Formula & System & Theory & Remark & Molecular relaxation energy (gas-phase minimum minus isolated molecule at its crystal geometry) [kJ/mol] \\
\hline
solid Cu(C7H11N2)2 (C7H11N2 has SMILES CC([NH-])=CC1=NCCC1) & molecular crystal, space group P-1, 2 formula units per primitive cell & rev-vdW-DF2 & this method missed its lab check on differences between like compounds; this functional's sublimation energies depend on the pseudopotentials & -7.4 \\